DFT results

According to r2SCAN, an O atom (bonded to 2 Ga; 2.30 Å from the defect) at an O vacancy holding two H (charge +2; as one H on metal and a hydroxyl; the missing O was bonded to 2 In and 2 Zn; nearest metals In at 1.9 Å, In at 2.1 Å, Zn at 2.4 Å, Zn at 3.1 Å and Ga at 3.6 Å) in reduced-density amorphous InGaZnO4 (ρ = 5.53 g cm⁻³) (remark: not checked against measurements; a learned potential made the glass; without the cell's charged background, about 0.2 eV higher per unit of positive charge; with the core hole its sign may differ) has an initial-state O 1s binding-energy shift (relative to its element's mean in the defect-free film) of -0.65 eV and an initial-state O 1s binding-energy shift (relative to the same atom without the defect) of 0.29 eV.